We ran M05 on orthorhombic ZnSiN2 and found that its computed max. energy gap near E_F is 6.005 eV and its computed E_LUMO − E_HOMO is 6.005 eV. When V7Sn [I4/mmm] is calculated with r2SCAN, the unit-cell parameter a is 4.302 Å, the cell parameter along the c axis is 12.29 Å, the ρ is 6.940 g/cm3, the average nearest-neighbor distance ⟨d_NN⟩ is 2.590 Å and the minimum distance between any two atoms is 2.540 Å. When α-VIr [Cmmm] is calculated with r2SCAN, the computed E_g is 0.0 eV. We ran HSE06 on a Pt atom occupying a Mo lattice site (Pt_Mo) in tetragonal tantalum molybdenum nitride TaMoN [P4/nmm] (substituted fraction x = 1/8) and found that its substitution energy is 1.1 eV. When monoclinic Y-Fe-Ga compound Y8FeGa2 [C2/m] is calculated with LDA, the electronic DOS in a window of about ±0.4 eV centered on the Fermi energy is 1.047 states/eV per atom. When the (010) surface of Ga6P5Sb [Cm] (5.9 Å film) is calculated with HISS, the CBM depth below vacuum is 4.7 eV. When a substitutional S atom (S_Si) (site 1 of 3) in open-framework Si (Si24) (substituted fraction x = 1/60) is calculated with AK13, the computed max. energy gap near E_F is 0.836 eV and the computed E_LUMO − E_HOMO is 0.197 eV. Experiment gives undoped Si (open-framework Si24, Cmcm) a band gap of 1.3 eV (quasidirect). When Sr5CaO6 [C2/m] is calculated with HSE06, the mean interatomic distance between strontium and its 6 nearest neighbouring atoms is 2.568 Å. When W substituting for Ta in TaNbCAs [P63mc] (1 in 8) is calculated with HSE12, the electronic DOS in a window of about ±0.4 eV centered on the Fermi energy is 0.257 states/eV per atom. When the (100) surface of LaRu2GeN [Cmcm] (7.9 Å film) is calculated with r2SCAN+SOC, the electronic DOS in a window of about ±0.2 eV centered on the Fermi energy is 0.705 states/eV per atom. We ran r2SCAN on a (100) slab of tetragonal Ir-Pt compound Ir2Pt [I4/mmm] (6.8 Å thick film) and found that its surface energy σ is 2.7 J/m². We ran rVV10 on a freestanding sheet of monoclinic ordered Hf0.8Ti0.2S0.2Se1.8 [Cm] (1 ML) and found that its ionization energy is 5.6 eV. When the (110) surface of MgHfCuZn [F-43m] (9.0 Å film) is calculated with HSE06 (remark: doubtful: it includes the strain energy of another functional's geometry), the surface energy σ is 1.6 J/m². When monoclinic W3Se3S2Te [Cm] is calculated with rev-vdW-DF2, the volume per atom is 21 Å^3/atom. We ran MS-B86bl on a neutral Ta vacancy (6-fold site) in Ta3InB2 [P63/mmc] (36-atom cell) and found that its electronic DOS in a window of about ±0.4 eV centered on the Fermi energy is 0.363 states/eV per atom. We ran r2SCAN on a (001) slab of monoclinic lead oxide Pb2O3 [P21/c] (3.6 Å thick film) and found that its average nearest-neighbor distance ⟨d_NN⟩ is 2.075 Å, its slab thickness d between the centres of the outermost atoms is 2.186 Å and its minimum distance between any two atoms is 2.021 Å.